First-principles data

We ran r²SCAN+rVV10 on a Si atom (bonded to O and 3 C) of intact adsorbed SiMe3(OMe) on bare Ge(100) in the p(2×2) buckled-dimer reconstruction (coverage 0.78 × 10¹⁴ cm⁻²) and found that its bond length Si-O is 1.72 Å, its shortest bond length Si-C is 1.85 Å, its longest bond length Si-C is 1.86 Å and its height above the adsorbate-free surface's top heavy atom is 2.8 Å.
We ran r²SCAN+rVV10 on a surface Si atom (bonded to O and 2 C, and to C of the adsorbate; 1.8 Å below the adsorbate-free surface's top heavy atom) beside reacted CO (turned into C2H3O (with CH3 from the slab, on Si)) on amorphous SiO2 slab with 2.1 –OSiMe3/nm² and 2.1 OH/nm² on its surface (coverage 0.69 × 10¹⁴ cm⁻²) (remark: one small patch, and a learned potential made the glass; the surface is metastable, as it has a lower form; other products may be lower) and found that its bond length Si-O is 1.65 Å, its shortest bond length Si-C is 1.85 Å, its longest bond length Si-C is 1.86 Å and its bond length Si-C (to the adsorbate) is 1.92 Å.